Hf3Cu2Au in P4mm, tetragonal by DFT-r2SCAN (remark: metallic, and in good metals electrons carry most of the heat) → K/G 2.64, speed of sound (longitudinal) 3.95 km/s, vt 1.98 km/s, average elastic wave velocity vm 2.22 km/s, TD 254 K, minimum lattice thermal conductivity κ_min 0.65 W/m-K
Ra2EuB6O12 in R-3, rhombohedral by DFT-HSE06 → calculated Eg^dir 1.98 eV
MnGaGe in I4/mmm, tetragonal by DFT-r2SCAN → plasma frequency ωp 5.02 eV, root-mean-square Fermi velocity 5.26 ×10⁵ m/s, ρ0λ product 12.0 ×10⁻¹⁶ Ω m², ωp,min 4.70 eV, ħω_p (max) 5.17 eV, ρλ along the most favorable axis 11.3 ×10⁻¹⁶ Ω m²
Fe4Ti2O9 in P-1, triclinic by r²SCAN+U → stiffness matrix element C45 -0.5 GPa, stiffness matrix element C46 -5.2 GPa, stiffness matrix element C56 -3.9 GPa
BaCa14Mg in Amm2, orthorhombic by DFT-r2SCAN → calculated energy band gap 0.00 eV
PdSeO3 in C2/m by r²SCAN+rVV10 shifted to the HSE06 gap → long-wavelength index of refraction 2.16, high-frequency dielectric constant 4.68, n at 589 nm 2.27, birefringence Δn at long wavelengths 0.277, birefringence value (Δn) at λ = 589 nm 0.347, threshold energy for direct absorption of 1 per micrometer 2.97 eV
TaV2B in Cmcm, orthorhombic by DFT-r2SCAN → mean interband ε″ (800–2500 nm) 42
BiCr2WO8 in Cmmm by r²SCAN+U → first-neighbor distance r(W–O) 1.92 Å, first-neighbor distance r(Cr–O) 1.98 Å, first-neighbor distance r(Bi–O) 2.13 Å
NaTl2Cr3F12 in C2/m, monoclinic by r²SCAN+U → mean net atomic charge of Na from Bader analysis 0.92 e, mean net atomic charge of Tl from Bader analysis 0.90 e, mean net atomic charge of Cr from Bader analysis 2.07 e, mean net atomic charge of F from Bader analysis -0.75 e
HfNi2Zn3 in P6/mmm, hexagonal by DFT-r2SCAN → optical absorption per unit volume of a small spherical particle in water between 400 and 700 nm 17 μm²/μm³, optical absorption per unit volume of a small spherical particle in water between 700 and 1350 nm 5.2 μm²/μm³
Ba2BN2Br in R-3m by r²SCAN+rVV10 → splitting of the top two valence bands 0.02 eV
RbS2IO8 in C2/m, monoclinic by DFT-r2SCAN → stiffness matrix element C46 -5.4 GPa